ZrNbTe4 (C2/m, #12), neutral zirconium antisite on the niobium site (ZrNb), calculated in a cell of 36 atoms by rev-vdW-DF2 → density of states within about 0.4 eV of the Fermi energy 0.534 states/eV per atom
SrCa3Mg (Pm-3m, #221), substitutional scandium on the strontium site (ScSr), sublattice concentration 1/6 by GGA-PBEsol → ΔE_sub 0.53 eV
PdMoP2 (P6_3/mmc, #194), neutral phosphorus interstitial (P_i), 32-atom supercell, referenced to the pure elements by GGA-PBEsol → formation energy 2.39 eV
TiMn2S6 (C2/m, #12), 2D form, 1-layer by TM (remark: doubtful: it includes the strain energy of another functional's geometry) → ΔHf -0.90 eV atom⁻¹